First-principles data

With r2SCAN+rVV10, we obtain for the band of the O-C stretch of CH3 bonded to O (the 3rd highest in wavenumber of 3 such; one mode per cell) at the reacting site before the step O-Hf(OMe)3* + H2S → O-Hf(OMe)2(SH)* + MeOH (earlier: Hf(OMe)4 monomer binds at O-H and loses OMe as MeOH) on hydroxylated α-cristobalite SiO₂(101) (single silanols, 4.9 OH/nm²) (1.6 nm² cell) an average length of the bonds undergoing the stretching vibration of 1.424 Å and a Cartesian interatomic force constant along the bond of 20.4 eV/Å².